According to r2SCAN+rVV10 with HSE06 band edges, a Cu vacancy defect in CuP2Se (Pbca, orthorhombic) (growth conditions giving the lowest defect formation energy) has a formation energy (charge 0, Fermi level at VBM) of 0.92 eV and a formation energy (charge -1, Fermi level at VBM) of 0.98 eV.
According to r2SCAN with HSE06 band edges, Li substituting for Zn in Zn2Ge2AsP3 (C2, monoclinic) (growth conditions giving the lowest defect formation energy) has a formation energy (charge 0, Fermi level at VBM) of 1.19 eV and a formation energy (charge -1, Fermi level at VBM) of 1.22 eV.
According to r2SCAN+rVV10 with HSE06 band edges, F substituting for S in CdGaSbS (R3m, rhombohedral) (growth conditions giving the lowest defect formation energy) has a formation energy (charge +1, Fermi level at VBM) of 0.89 eV and a formation energy (charge -1, Fermi level at VBM) of 1.87 eV.
At the r2SCAN+rVV10 with HSE06 band edges level, O substituting for Cl in Cs2LiScCl6 (R-3m, rhombohedral) (18h site at (0.16, 0.84, 0.04), under the most favorable growth conditions for the defect) shows a formation energy (charge +1, Fermi level at VBM) of 0.82 eV, a formation energy (charge 0, Fermi level at VBM) of 2.30 eV and a formation energy (charge -1, Fermi level at VBM) of 3.88 eV.
At the r2SCAN with HSE06 band edges level, vanadium substituting for Si in 10H-SiC (P3m1, trigonal) (position 1c, fractional coordinates 2/3, 1/3, 0.7, growth conditions minimizing the defect's E_f) shows a formation energy (charge +1, Fermi level at VBM) of 1.11 eV, a formation energy (charge 0, Fermi level at VBM) of 2.61 eV and a formation energy (charge -1, Fermi level at VBM) of 5.01 eV.
According to r2SCAN+rVV10 with HSE06 band edges, a F-on-S antisite in SrSbS2F (P-1, triclinic) (2i site at (0.22, 0.96, 0.19), under the growth conditions most favorable for the defect) has a formation energy (charge +1, Fermi level at VBM) of -0.48 eV and a formation energy (charge -1, Fermi level at VBM) of 3.21 eV.
According to r2SCAN with HSE06 band edges, I substituting for Se in ullmannite-type IrSbSe (P213, cubic) (growth conditions giving the lowest defect formation energy) (remark: further charges may be stable) has a formation energy (charge +1, Fermi level at VBM) of 0.81 eV and a formation energy (charge 0, Fermi level at VBM) of 2.67 eV.
According to r2SCAN with HSE06 band edges, Co substituting for Mg in Mg4HgS5 (R3m, rhombohedral) (Wyckoff position 3a at (0, 0, 0), chemical potentials most favourable to the defect) has a formation energy (charge +2, Fermi level at VBM) of 0.60 eV, a formation energy (charge +1, Fermi level at VBM) of 0.14 eV, a formation energy (charge 0, Fermi level at VBM) of 0.31 eV, a formation energy (charge -1, Fermi level at VBM) of 2.64 eV and a formation energy (charge -2, Fermi level at VBM) of 5.52 eV.